Calculated properties

According to r2SCAN+U, Pr$_2$NiCoO$_6$ (R$\bar{3}$) has an enthalpy of formation of -2.46 eV atom⁻¹. At the r²SCAN level, K$_4$Ba$_3$PaO$_8$ (C2/m) shows a valence-band hole effective mass at an angle of 17° to the reciprocal axis a* of 1.3 m₀, an effective hole mass parallel to b of 4.0 m₀ and a hole effective mass at 17° from the c axis of 7.3 m₀. At the HSE level, CsNiGaF$_6$ (Imma) shows a calculated minimum direct energy gap of 5.94 eV. At the r2SCAN+U+rVV10 level, Tl2VBr4F2 (I4/mmm) shows a volume per atom of 26.0 Å³/atom. At the r2SCAN+rVV10 level, Ba2PtBi2 (C2/m) shows a 450 nm reflectance of 37 %, a 550 nm reflectance of 35 %, a 633 nm reflectance of 36 % and a 650 nm reflectance of 35 %. According to r²SCAN, MgIrSn$_3$ (C2/m) has an interband contribution to ε$_2$ at 0.5 eV of 56, an interband contribution to ε$_2$ at 0.75 eV of 44, an interband contribution to ε$_2$ at 1 eV of 44, an interband contribution to ε$_2$ at 1.25 eV of 34, an interband contribution to ε$_2$ at 1.5 eV of 25 and an interband contribution to ε$_2$ at 2 eV of 21. At the r²SCAN level, Ca$_3$Pd$_5$Ga$_6$ (Pmmn) shows a volume per atom of 18.2 Å³/atom. According to r²SCAN, LaPt2As2 (I4/mmm) has an interband contribution to ε$_2$ at 0.5 eV of 52, an interband contribution to ε$_2$ at 0.75 eV of 26, an interband contribution to ε$_2$ at 1 eV of 17, an interband contribution to ε$_2$ at 1.25 eV of 20, an interband contribution to ε$_2$ at 1.5 eV of 17 and an interband contribution to ε$_2$ at 2 eV of 11. According to r²SCAN, AgScS$_2$ (C2/m) has a volume per atom of 21.1 Å³/atom. According to r²SCAN, BiIrO$_4$ (P2$_1$/c) has a d(log moment)/d(log volume) of 5.46 and a bulk modulus B of 142 GPa. According to r²SCAN, InGa6 (P4/nbm) has a 450 nm reflectance of 86 %, a 550 nm reflectance of 86 %, a 633 nm reflectance of 86 % and a 650 nm reflectance of 85 %. According to r2SCAN+rVV10, Ga$_2$Te$_2$S (Cc) has a CBM effective mass of 0.32 m₀.